When the reaction HfCp(NMe2)3 → C11H22HfN3* + H* (by C-H scission; HfCp(NMe2)3 = (cyclopentadienyl)tris(dimethylamido)hafnium) at a full inhibitor layer of 1,2,4-triazole (bound by triazole → C2H3N3*; 2.7 per nm²) on clean W(110) (lateral cell area 1.48 nm², under 10 Pa of gas) is calculated with transition-state theory on rev-vdW-DF2//r2SCAN+rVV10 (remark: not checked against measurements; a product has no bond to the surface, and might desorb; assumes that the H is carried off; with estimated vibrations), the log10(r_net / s⁻¹) per site at 150 °C, competing reactions neglected is -3.4, the log10(r_net / s⁻¹) per site at 250 °C, competing reactions neglected is -4.1 and the log10(r_net / s⁻¹) per site at 350 °C, competing reactions neglected is -4.5.
When the reaction MoCl5 → MoCl4* + Cl* at a full inhibitor layer of butanal (bound by butanal → C4H7O* + ½ H2; 5.6 per nm²), less one molecule per cell, on bare TiN(100) (1.78 nm² cell, gas at 10 Pa) is calculated with transition-state theory on r2SCAN+rVV10 (remark: not checked against measurements; a product has no bond to the surface, and might desorb; from a constrained structure, not a true saddle; its electronic state is in doubt; the adsorbed precursor is ionized, so this holds only at about one per cell; the product can fall back, so it assumes a further step that takes 1 s; with estimated vibrations), the log10(r_net / s⁻¹) per site at 250 °C, competing reactions neglected is 2.5, the log10(r_net / s⁻¹) per site at 400 °C, competing reactions neglected is 1.1 and the log10(r_net / s⁻¹) per site at 550 °C, competing reactions neglected is -1.7.
When the reaction Ru(chd)(CO)3 → Ru(chd)(CO)2* + CO (Ru(chd)(CO)3 = tricarbonyl(1,3-cyclohexadiene)ruthenium) on methyl-functionalized amorphous SiO₂ (model of SiOCH) with 2.8 Si-CH₃/nm² and 1.4 OH/nm² (lateral cell area 1.45 nm², under 10 Pa of gas) is calculated with transition-state theory on ωB97M-V//r2SCAN+rVV10 (remark: r2SCAN+rVV10 missed its lab check on sticking probabilities; one patch of a glass that a learned potential made; the slab may have a lower form; with estimated vibrations), the log10(r_net / s⁻¹) per site at 150 °C, competing reactions neglected is -12.8, the log10(r_net / s⁻¹) per site at 250 °C, competing reactions neglected is -10.6, the log10(r_net / s⁻¹) per site at 350 °C, competing reactions neglected is -9.1 and the log10(r_net / s⁻¹) per site at 450 °C, competing reactions neglected is -8.0.
We ran transition-state theory on r2SCAN+rVV10 on the reaction Mo(MeCp)(CO)2(NO) → Mo(MeCp)(CO)2(NO)* (between the inhibitors; Mo(MeCp)(CO)2(NO) = dicarbonyl(methylcyclopentadienyl)(nitrosyl)molybdenum) at a full inhibitor layer of (dimethylamino)trimethylsilane (bound by SiMe3(NMe2) → SiC5H14N* + ½ H2; 2.0 per nm²) on clean Mo(110) (lateral cell area 1.54 nm², under 10 Pa of gas) (remark: not checked against measurements; from a constrained structure, not a true saddle; the inhibitors move aside, over an unknown barrier; the top may be a constrained point on the way into the layer; with estimated vibrations) and found that its log10(r_net / s⁻¹) per site at 150 °C, competing reactions neglected is -0.4, its log10(r_net / s⁻¹) per site at 250 °C, competing reactions neglected is -0.7 and its log10(r_net / s⁻¹) per site at 350 °C, competing reactions neglected is -0.9.
When the reaction O-H* + HfI4 → O-HfI3* + HI on hydroxylated (1̄11) surface of monoclinic ZrO₂, with 4.5 bridging OH groups per nm² (lateral cell area 1.33 nm², under 10 Pa of gas) is calculated with transition-state theory on HSE06-D3(BJ)//r2SCAN+rVV10 (remark: r2SCAN+rVV10 missed its lab check on sticking probabilities; a lower path may exist; includes a rearrangement of the surface; other bonds change too), the log10(r_net / s⁻¹) per site at 150 °C, competing reactions neglected is -6.1, the log10(r_net / s⁻¹) per site at 250 °C, competing reactions neglected is -1.9, the log10(r_net / s⁻¹) per site at 350 °C, competing reactions neglected is 0.8 and the log10(r_net / s⁻¹) per site at 450 °C, competing reactions neglected is 2.8.
We ran transition-state theory on rev-vdW-DF2//r2SCAN+rVV10 on the reaction [C2F3O2]* + MoCl5 → Cl* + [C2F3O2]MoCl4 at a full inhibitor layer of CF3COOH (bound by CF3COOH + NH2* → C2O2F3* + NH3; 3.4 per nm²), less one molecule per cell, on amorphous Si₃N₄ film surface with NH₂ and NH site densities of 4.3 and 4.3 nm⁻², respectively (lateral cell area 1.16 nm², under 10 Pa of gas) (remark: not checked against measurements; its edge-sharing tetrahedra may be unusually reactive; one patch of a glass that a learned potential made; the slab has a lower form; with estimated vibrations) and found that its log10(r_net / s⁻¹) per site at 250 °C, competing reactions neglected is -15.0, its log10(r_net / s⁻¹) per site at 400 °C, competing reactions neglected is -11.9 and its log10(r_net / s⁻¹) per site at 550 °C, competing reactions neglected is -9.9.
When the reaction O-H* + Ru(tmm)(CO)3 → O-Ru(CO)3(tmm·H)* (Ru(tmm)(CO)3 = tricarbonyl(trimethylenemethane)ruthenium) at a full inhibitor layer of butanethiol (bound by BuSH + OH* → C4H9S* + H2O; 5.2 per nm²), less one molecule per cell, on amorphous InGaZnO₄ surface with an OH density of 6.9 nm⁻² (lateral cell area 1.16 nm², under 10 Pa of gas) is calculated with transition-state theory on optB88-vdW//r2SCAN+rVV10 (remark: not checked against measurements; a higher saddle may lie on the way; from a constrained structure, not a true saddle; one patch of a glass that a learned potential made; the product can fall back, so it assumes a further step that takes 1 s; the slab has a lower form; with estimated vibrations), the log10(r_net / s⁻¹) per site at 150 °C, competing reactions neglected is -36.1, the log10(r_net / s⁻¹) per site at 250 °C, competing reactions neglected is -31.8 and the log10(r_net / s⁻¹) per site at 350 °C, competing reactions neglected is -28.9.
We ran transition-state theory on rev-vdW-DF2//r2SCAN+rVV10 on the reaction Hf(NMe2)4 → Hf(NMe2)3* + NMe2* (Hf(NMe2)4 = tetrakis(dimethylamido)hafnium) on bare NiAl(110) surface (lateral cell area 0.92 nm², under 10 Pa of gas) (remark: this method missed its lab check on sticking probabilities; crowded by its periodic images; the product can fall back, so it assumes a further step that takes 1 s; the saddle may be that of another motion) and found that its log10(r_net / s⁻¹) per site at 150 °C, competing reactions neglected is -8.3, its log10(r_net / s⁻¹) per site at 250 °C, competing reactions neglected is -7.2, its log10(r_net / s⁻¹) per site at 350 °C, competing reactions neglected is -9.0 and its log10(r_net / s⁻¹) per site at 450 °C, competing reactions neglected is -10.4.
We ran transition-state theory on HSE06-D3(BJ)//r2SCAN+rVV10 on the reaction O-H* + MoO2Cl2 → O-MoO2Cl* + HCl at a full inhibitor layer of ethanethiol (bound by EtSH + OH* → C2H5S* + H2O; 4.5 per nm²), less one molecule per cell, on amorphous Al₂O₃ surface with an OH density of 7.2 nm⁻² (lateral cell area 1.11 nm², under 10 Pa of gas) (remark: not checked against measurements; one patch of a glass that a learned potential made; the slab has a lower form; with estimated vibrations) and found that its log10(r_net / s⁻¹) per site at 250 °C, competing reactions neglected is 4.2, its log10(r_net / s⁻¹) per site at 400 °C, competing reactions neglected is 3.9 and its log10(r_net / s⁻¹) per site at 550 °C, competing reactions neglected is 3.3.
When the reaction MoCl5 → MoCl4* + Cl* at a full inhibitor layer of butanethiol (bound by BuSH → C4H9S* + H*; 0.8 per nm²) on bare amorphous HfO2 (1.19 nm² cell, gas at 10 Pa) is calculated with transition-state theory on optB88-vdW//r2SCAN+rVV10 (remark: not checked against measurements; from a constrained structure, not a true saddle; its electronic state is in doubt; one patch of a glass that a learned potential made; the product can fall back, so it assumes a further step that takes 1 s; with estimated vibrations), the log10(r_net / s⁻¹) per site at 250 °C, competing reactions neglected is 2.6, the log10(r_net / s⁻¹) per site at 400 °C, competing reactions neglected is 2.0 and the log10(r_net / s⁻¹) per site at 550 °C, competing reactions neglected is 1.6.
When the reaction O-[C5H13O2Si]* + MoCl5 → O-MoCl4* + [C5H13O2Si]Cl at a full inhibitor layer of trimethoxy(propyl)silane (bound by Si(nPr)(OMe)3 + H* → SiC5H13O2* + CH4O; 2.0 per nm²) on amorphous TiO₂ surface with an OH density of 4.1 nm⁻² (lateral cell area 1.46 nm², under 10 Pa of gas) is calculated with transition-state theory on rev-vdW-DF2//r2SCAN+rVV10 (remark: not checked against measurements; an unconfirmed saddle; one patch of a glass that a learned potential made; with estimated vibrations), the log10(r_net / s⁻¹) per site at 250 °C, competing reactions neglected is -10.5, the log10(r_net / s⁻¹) per site at 400 °C, competing reactions neglected is -8.5 and the log10(r_net / s⁻¹) per site at 550 °C, competing reactions neglected is -7.2.
When the reaction HfCp(NMe2)3 → C11H22HfN3* + H* (by C-H scission; HfCp(NMe2)3 = (cyclopentadienyl)tris(dimethylamido)hafnium) at a full inhibitor layer of butanethiol (bound by BuSH → C4H9S* + ½ H2; 5.7 per nm²), less one molecule per cell, on clean Ru(0001) (lateral cell area 1.57 nm², under 10 Pa of gas) is calculated with transition-state theory on rev-vdW-DF2//r2SCAN+rVV10 (remark: not checked against measurements; a higher saddle may lie on the way; a product has no bond to the surface, and might desorb; an unconfirmed saddle; assumes that the H is carried off; with estimated vibrations), the log10(r_net / s⁻¹) per site at 150 °C, competing reactions neglected is -29.6, the log10(r_net / s⁻¹) per site at 250 °C, competing reactions neglected is -25.3 and the log10(r_net / s⁻¹) per site at 350 °C, competing reactions neglected is -22.3.
We ran transition-state theory on r2SCAN+rVV10 on the reaction HfCp(NMe2)3 → Hf(C5H5)(NMe2)2* + NMe2* (HfCp(NMe2)3 = (cyclopentadienyl)tris(dimethylamido)hafnium) at a full inhibitor layer of methanesulfonic acid (bound by MeSO3H → CH3SO3* + ½ H2; 5.4 per nm²), less one molecule per cell, on bare Cu(111) (1.48 nm² cell, gas at 10 Pa) (remark: not checked against measurements; an unconfirmed saddle; the inhibitors move aside, over an unknown barrier; the product can fall back, so it assumes a further step that takes 1 s; the reference layer relaxed to a lower form; with estimated vibrations) and found that its log10(r_net / s⁻¹) per site at 150 °C, competing reactions neglected is -25.3, its log10(r_net / s⁻¹) per site at 250 °C, competing reactions neglected is -23.7 and its log10(r_net / s⁻¹) per site at 350 °C, competing reactions neglected is -22.7.
We ran transition-state theory on HSE06-D3(BJ)//r2SCAN+rVV10 on the reaction OH* + Hacac → acac* + H2O (Hacac = acetylacetone (enol)) on w-CoO(0001) with a bridging OH density of 5.7 × 10¹⁴ cm⁻² (Co native oxide model) (lateral cell area 1.40 nm², under 10 Pa of gas) (remark: r2SCAN+rVV10 missed its lab check on sticking probabilities) and found that its log10(r_net / s⁻¹) per site at 150 °C, competing reactions neglected is 4.4, its log10(r_net / s⁻¹) per site at 250 °C, competing reactions neglected is 3.9, its log10(r_net / s⁻¹) per site at 350 °C, competing reactions neglected is 3.3 and its log10(r_net / s⁻¹) per site at 450 °C, competing reactions neglected is 2.8.
When the reaction Ru(dmbd)(CO)3 → C9H9O3Ru* + H* (by C-H scission; Ru(dmbd)(CO)3 = tricarbonyl(2,3-dimethylbutadiene)ruthenium) on amorphous MoO₃ with 4.1 OH/nm² (model of the native oxide on Mo) (lateral cell area 1.46 nm², under 10 Pa of gas) is calculated with transition-state theory on optB88-vdW//r2SCAN+rVV10 (remark: r2SCAN+rVV10 missed its lab check on sticking probabilities; a by-product's leaving isn't counted; an electron probably moves on adsorption; from a constrained structure, not a true saddle; one patch of a glass that a learned potential made; the product can fall back, so it assumes a further step that takes 1 s; with estimated vibrations), the log10(r_net / s⁻¹) per site at 150 °C, competing reactions neglected is -7.3, the log10(r_net / s⁻¹) per site at 250 °C, competing reactions neglected is -8.7, the log10(r_net / s⁻¹) per site at 350 °C, competing reactions neglected is -9.7 and the log10(r_net / s⁻¹) per site at 450 °C, competing reactions neglected is -10.4.
We ran transition-state theory on HSE06-D3(BJ)//r2SCAN+rVV10 on the reaction Si-H* + SiH3Cl → Si-SiH2Cl* + H2 on Si(110), with one H on each top Si atom (1.25 nm² cell, gas at 10 Pa) (remark: r2SCAN+rVV10 missed its lab check on sticking probabilities; with estimated vibrations) and found that its log10(r_net / s⁻¹) per site at 150 °C, competing reactions neglected is -20.8, its log10(r_net / s⁻¹) per site at 250 °C, competing reactions neglected is -16.6, its log10(r_net / s⁻¹) per site at 350 °C, competing reactions neglected is -13.7 and its log10(r_net / s⁻¹) per site at 450 °C, competing reactions neglected is -11.6.